First-principles data

[DFT-r2SCAN] IGZO in No. 10, V_{O}–V_{O} pair, with its cations ordered, on the O site with 2 Ga + 2 Zn neighbours at a mean 1.99 Å and the O site with 2 Ga + 2 Zn neighbours at a mean 1.99 Å, net spin 1 μB at charge +1 and 0 μB at charge 0, in a metastable form at charge +1 (remark: one charge is never the lowest (negative U); such values missed their lab check): relaxation energy (charge +1, from the geometry of charge 0) = 0.94 eV, Huang Rhys factor (charge +1, from the geometry of charge 0) = 60, effective phonon energy (charge +1, along the +1/0 configuration coordinate) = 12 meV, relaxation energy (charge 0, from the geometry of charge +1) = 0.97 eV, Huang Rhys factor (charge 0, from the geometry of charge +1) = 53, effective phonon energy (charge 0, along the +1/0 configuration coordinate) = 14 meV
[DFT (LDA)] polar orthorhombic (Pca21) ZrO2 with Sr on 3.12% of the cation sites and compensating vacancies on 1.56% of the O sites, clamped to the polar phase's (001) plane at +2% biaxial strain, in its own lowest orientation, one quasi-random Zr31SrO63 cell (remark: not checked against measurements): energy relative to the polar Pca21 film = -13.4 meV per formula unit
[transition-state theory on optB88-vdW//r²SCAN+rVV10] amorphous WO3 with 4.1 OH per nm² (a model of tungsten's native oxide), MoO2Cl2 adsorbed on a full inhibitor layer of (dimethylamino)trimethylsilane (bound by SiMe3(NMe2) + H* → SiC3H9* + C2H7N; 2.7 per nm²), 1.46 nm² cell (remark: not checked against measurements; one patch of a glass that a learned potential made; with estimated vibrations): log10 of the rate constant of molecular desorption in s⁻¹ (250 °C) = 12.7
[DFT-HSE06] 4H-SiC in P63mc, P on Si's site next to a vacancy of C, 4H polytype, charge 0, spin 1/2, on the quasi-cubic site of C and the quasi-cubic site of Si, about Cs symmetry, nucleus: Si with 4 C at 1.88 to 1.89 Å, 3.06 Å from the atom with the most spin, mean of 2 alike (remark: the isotropic part lacks core polarization): isotropic ²⁹Si hyperfine coupling a = -30.5 MHz, axial ²⁹Si hyperfine coupling b (A∥ = a + 2b) = -2.26 MHz